Calculated properties

Q: What does r²SCAN give for PtLi2O2 [#71]?
A: The net spin moment is 0.00 μB/atom.